{"compound": "Bi3InS3Se3", "space_group": "R3m, #160", "system": "ε_biax = -1% in the (001) plane", "method": "PET-MAD-S 1.6+D3(BJ) (machine-learned potential)", "energy relative to the unstrained cell [meV/atom]": 1.571, "mean in-plane stress, positive in tension [GPa]": -0.956}
{"compound": "Pt6GeSi2", "space_group": "P-62m, #189", "system": "ε_biax = -1% in the (0001) plane", "method": "PET-OMat-S (machine-learned potential)", "energy relative to the unstrained cell [meV/atom]": 1.445, "mean in-plane stress, positive in tension [GPa]": -1.572}